Calculated properties

Task: estimate the GGA-PBEsol result for Mg2CdO3 in P-3m1, #164 (remark: doubtful).
Answer: c-axis component of the lattice thermal conductivity tensor at 300 K 7.253 W m-1 K-1

Task: estimate the r2SCAN meta-GGA result for Mg4BeSe2Te3 in Imm2, #44 (remark: without LO-TO splitting).
Answer: top zone-centre optical mode 448 cm⁻¹

Task: estimate the r2SCAN meta-GGA result for ordered Mg0.2Hg0.8Se0.2Te0.8 in Imm2, #44.
Answer: average volume per atom 33.9 Å³ per atom

Task: estimate the r2SCAN meta-GGA result for orthorhombic platinum monogermanide (-3% equibiaxial strain in (001)).
Answer: lowest ω_opt(Γ) (< 0 if imaginary) 55.21 cm⁻¹